DFT results

| formula | symmetry | system | theory | remark | result |
|---|---|---|---|---|---|
| CrNbCN | R3m | - | WC | - | D(E) averaged from about 0.4 eV below to about 0.4 eV above EF 0.380 states/eV per atom; DOS spin polarization near EF 4.52 %; largest single-site spin moment (m_max) 2.190 μB |
| monoclinic Hf4Zr2CN5 | C2/m | - | SOGGA | doubtful: it includes the strain energy of another functional's geometry | E_f -1.84 eV per atom |
| D022 TaPd3 | I4/mmm | Fe substituting for Pd (site 1 of 2), 1 in 27 | BEEF-vdW | - | D(E) averaged from about 0.4 eV below to about 0.4 eV above EF 0.443 states/eV per atom; DOS spin polarization near EF -12.48 %; net magnetic moment of the simulation cell (spin only) 1.828 μB; largest single-site spin moment (m_max) 2.067 μB |
| TiMo3S6Te2 | P1 | neutral Mo vacancy (site 3 of 3), 24-atom cell | r2SCAN+D3(BJ) | doubtful: the cell, or its vacuum, may be too small for this result | D(E) averaged from about 0.4 eV below to about 0.4 eV above EF 0.519 states/eV per atom |
| monoclinic Ba2Sn3O8 (110) | C2/m | 17.1 Å slab | HSE | - | ⟨dNN⟩ 2.117 Å; film thickness t from the outermost nuclear positions 15.14 Å; minimum interatomic distance 1.929 Å |
| trigonal Sc2Zr3N4 (10-10) | P-3m1 | 8.3 Å slab | r²SCAN | - | work function 3.54 eV |
| trigonal GaGeS3 | P-31m | - | r2SCAN+D3(BJ) | - | optical absorption threshold at 10 per micron 2.401 eV; reflectivity at 589 nm 29.13 %; n(589 nm) 3.345; extinction coefficient at 589 nm 0.012; n(193 nm) 2.522; extinction coefficient at 193 nm 1.962 |
| orthorhombic Pt2B | Fddd | - | GGA-PBEsol | - | theoretical VBM–CBM gap 0.00 eV |
| orthorhombic MgCdS2 (010) | Pmmn | 13.2 Å slab | r²SCAN | - | surface energy 0.45 J m-2 |
| Li2IrBr6 | P-31m | - | r2SCAN+D3(BJ) | - | elastic modulus C13 6.01 GPa; elastic modulus C33 27.18 GPa; elastic modulus C44 3.34 GPa; largest single-site spin moment (m_max) 0.487 μB; Poisson's ratio (Voigt–Reuss–Hill average) 0.317 |
| tetragonal SrPdZnGe2 | I-4m2 | Pd-site Pt, substitution level 1/5 | HSE | - | D(E) averaged from about 0.4 eV below to about 0.4 eV above EF 0.269 states/eV per atom |
| Hf3NbCN2 | I4mm | (100) surface, 4.5 Å film | r²SCAN | - | work function 2.87 eV |
| tetragonal PdAu8 (110) | I4/mmm | 18.2 Å slab | WC | - | D(E) averaged from about 0.2 eV below to about 0.2 eV above EF 0.314 states/eV per atom |
| orthorhombic La2AgZn4Ge3 | C222 | Ge-site In (4-fold site), substitution level 1/9 | r²SCAN | - | D(E) averaged from about 0.4 eV below to about 0.4 eV above EF 0.281 states/eV per atom |
| orthorhombic Sc2InN3 (001) | Pmmn | 9.6 Å slab | r2SCAN+D3(BJ)+SOC | doubtful: the gap is so narrow that the bands may be crossed or inverted | theoretical lowest direct band-gap energy E_dir 0.031 eV |
| cubic TaMnFeSn (110) | F-43m | 10.7 Å slab | GGA-PBEsol | - | magnetization M 0.39 μB per atom |